DFT results

formula, space group, case, theory, remark, net magnetic moment μ [Bohr magnetons per atom], lab value
Ni₃TeO₆, "R3, rhombohedral", -, SCAN, -, 0.20, -
BiVTe4, P2/m, -2.4% biaxial strain in the (001) plane, DFT-PBE, -, 0.15, -
MnZnO₂, "P3m1, trigonal", spins ferromagnetic, DFT-r2SCAN, -, 1.25, -
Mg₄MnN₄, "P4̄3m, cubic", -, DFT-PBEsol, doubtful, 0.33, -
MnGa₂S₄, -, "freestanding sheet, +0.75% biaxial strain in its plane", DFT-PBE, -, 0.63, -
Ni₄ZnO₅, "Immm, orthorhombic", -, DFT-PBEsol, -, 0.56, -
Li2VSe2, P-4m2, P-4m2 order with 33% unlike pairs, DFT-PBEsol, -, 0.60, -
MnFeCoNi, "Pmm2, orthorhombic", -, DFT-PBE, not the ground state, 0.93, "MnFeCoNi (fcc, Fm-3m): saturation moment per atom 0.19 μB (as-cast, not at 0 K)"
HfVO₄, "Pc, monoclinic", -2% biaxial strain in the (001) plane, DFT-PBEsol, -, 0.17, -
Mn2PAs, Pmn21, -1.5% biaxial strain in the (001) plane, DFT-PBE, -, 0.73, -
Pb₂ZrRuO₆, "P4/mmm, tetragonal", -, DFT-PBEsol, -, 0.13, -
PdNiAg2, Pmmm, -, DFT-r2SCAN, -, 0.20, -
MnFe₃B₄, "Pm, monoclinic", -1% biaxial strain in the (001) plane, DFT-r2SCAN, -, 0.93, -
γ-Ni, -, -, rev-vdW-DF2, -, 0.63, saturation moment per atom 0.606 μB (at absolute zero)
Fe₂PtPdNi₄, "Pmmm, orthorhombic", -2% biaxial strain in the (001) plane, DFT-PBEsol, -, 1.15, -
MnFe₂Pt₂Ni₇, "Pmmm, orthorhombic", on the lattice of MnFe2Co2Ni7, DFT (LDA), -, 1.13, -
La2Ni17B3, R-3m, -, DFT-PBE, -, 0.00, -
MnGeO₃, "R3̄, rhombohedral", on the lattice of MnSnO3, AM05, -, 0.00, -
layered perovskite Sr2RuO4, I4/mmm, "+1.6% biaxial strain in the (001) plane, other dimensions held", DFT-PBE, -, 0.17, -
FeZnTe2, P-4m2, +1.2% biaxial strain in the (001) plane, rev-vdW-DF2, -, 0.00, -
LaFeO2S, P4/mmm, -, DFT-PBE, -, 0.64, -
VO₂(B), -, +1.6% biaxial strain in the (001) plane, RPBE, -, 0.33, -
FeMnCdPb, "P4mm, tetragonal", at 6 GPa, DFT (LDA), -, 1.35, -
MnS, "R3̄m, rhombohedral", +3% biaxial strain in the (10-10) plane, revPBE, -, 0.00, -